[DD-r2SCAN + one-dimensional multiphonon theory with HSE06 coupling] monoclinic HfO2 (space group P21/c), Cr on Hf's site, net spin 2 μB at charge +2 and 1 μB at charge +1 (remark: the same atoms are lower as another defect; the host also self-traps holes; from an extrapolated curve; such values missed their lab check badly, and real capture can be far faster): hole capture cross section by direct multiphonon emission at 300 K for the defect in charge state +1 = 4.6e-18 cm²